DFT results

formula & system & functional & isotropic part of the nitrogen-14 hyperfine tensor [MHz] & dipolar hyperfine coupling T of ¹⁴N (A∥ = A$_{iso}$ + 2T) [MHz] & ¹⁴N nuclear quadrupole coupling constant [MHz] & EFG asymmetry parameter η & Voronoi spin population of the atom [electrons] & s contribution to the site's PAW-sphere spin magnetisation [electrons] \\
\hline
wurtzite AlN & hafnium-vacancy pair (HfAl–VN), charge 0, spin 1, about Cs symmetry, nucleus: N with 4 Al at 1.90 to 1.93 Å and 1 Hf at 2.90 Å, 2.9 Å from the atom with the most spin & HSE06 hybrid DFT & 10.8 & 1.10 & 0.59 & 0.06 & 0.061 & 0.007 \\